Computed values

formula & system & functional & remark & areal density of contacts from the film's Al to the electrode's Mo [per nm²] & shortest length of contacts from the film's Al to the electrode's Mo [Å] & mean length of contacts from the film's Al to the electrode's Mo [Å] & areal density of contacts from the film's Sc to the electrode's Mo [per nm²] & shortest length of contacts from the film's Sc to the electrode's Mo [Å] & mean length of contacts from the film's Sc to the electrode's Mo [Å] \\
\hline
Mo(110)/wz-Al0.67Sc0.33N(0001)/Mo(110) heterostructure under short-circuit conditions & 8 cation planes thick, ordered alloy with zigzag chains of the rarer cation, bcc Mo strained to fit the film, abrupt single-domain model, with 2/3 N added for each outermost cation at its top interface, polarized away from the top interface, at the interface that the polarization points toward & r2SCAN+rVV10 & not checked against measurements; an electrode reconstructed & 19.3 & 2.75 & 3.00 & 15.7 & 2.79 & 3.44 \\